DFT results

Within LDA, CsTaO3 (Cmmm, #65) (remark: doubtful: it includes the strain energy of another functional's geometry) is found to have an enthalpy of formation of -2.8 eV atom⁻¹.
MgZrRu4 (F-43m, #216) ((001)-plane biaxial strain: +3%) was studied in OFR2, where its mean atomic volume equals 16 Å^3/atom.
Al2B (R-3m, #166) was studied in BLYP, where its mean atomic volume equals 13 Å^3/atom.
Within HSE06+D3(BJ), β-SeO2 ((001)-plane biaxial strain: -1.6%) is found to have a calculated band gap of 5.4 eV.